DFT results

dimerized Si(100)-(2×1), θ(H) = 1 ML, one H on every dimer atom, reaction Si-H* + MoO2Cl2 → Si-Cl* + MoHO2Cl (ligand's swap with surface hydrogen), 1.18 nm² cell
functional: transition-state theory on HSE06-D3(BJ)//r²SCAN+rVV10
remark: not checked against measurements
common logarithm of the rate constant in s⁻¹ for the adsorbed reactant to cross the barrier at 300 °C: 4.0
common logarithm of the rate constant in s⁻¹ for the adsorbed reactant to cross the barrier at 400 °C: 5.2

ZrO2 in the tetragonal P42/nmc phase with 3.12% yttrium and 3.12% niobium substitution on the cation sublattice, stress-free, one quasi-random Zr30YNbO64 cell
functional: PBEsol
remark: not checked against measurements
calculated band gap Eg (counting any defect levels): 3.46 eV

amorphous In-Ga-Zn-O (In:Ga:Zn = 2:1:1), O atom (bonded to 3 In and 1 Zn; 3.48 Å from the defect) at an O vacancy holding one H (charge -1; as H on metal; the missing O was bonded to 2 In and 1 Ga; nearest metals Ga at 1.5 Å, In at 1.7 Å, In at 2.3 Å, Ga at 3.8 Å and In at 3.9 Å)
functional: r2SCAN
remark: such values missed their lab check; a learned potential made the glass; metals trap two of the electrons, and in HSE06 such forms are almost never as stable as charge +1
electric quadrupole coupling constant C_Q of the O-17 nucleus: -2.05 MHz
quadrupolar asymmetry: 0.74

Al (Fm-3m), randomly placed interstitial O atoms, 12.0 per 100 lattice sites
functional: PBEsol
N(EF): 0.35 states/(eV atom)

amorphous InGaZnO4 with a low mass density of 5.24 g cm⁻³, O atom (bonded to 2 In and 1 Ga; to 3 In without the defect; 3.65 Å from the defect) at interstitial H (charge -1; as a hydroxyl; nearest metals Zn at 2.5 Å, In at 2.5 Å, In at 2.6 Å, Zn at 2.6 Å and In at 3.6 Å)
functional: r2SCAN
remark: such values missed their lab check; a learned potential made the glass; metals trap two of the electrons, and in HSE06 such forms are almost never as stable as charge +1; includes a lasting rearrangement of the glass; the sign means little, as η is near 1
electric quadrupole coupling constant C_Q of the O-17 nucleus: 4.22 MHz
quadrupolar asymmetry: 0.94

In2O3 (Ia-3) doped with niobium to 9.5×10²⁰ cm⁻³ (3.12% of the indium sites), periodic array of neutral dopants, site beside 6 O, at the undoped r2SCAN lattice, site symmetry 2
functional: r2SCAN
remark: the same calculation in HSE06 missed its lab check; another form is close in energy, and other methods may prefer it
spin-orbit correction to the optical effective mass m*_opt in a rigid-band model of the pristine host at equal electron density: 0.0 %

Al(C2H5)3Cl* decomposition to Al(C2H5)3* + Cl* on IrAl(110)
functional: non-spin-polarized r²SCAN+rVV10//rev-vdW-DF2
remark: the same calculation in rev-vdW-DF2 missed its lab check; these minima needn't be the lowest
forward activation energy from the local minimum immediately preceding the transition state: 0.182 eV
reverse activation barrier from the local minimum immediately after the transition state: 0.018 eV

O-enriched TiN(111)/a-HfO2/TiN(111) stack (+5.2 O/nm²)
functional: HSE06
remark: one small model of the interface; run without spin
number of electrons gained by the electrode per unit interface area from Bader analysis: -10.43 per nm²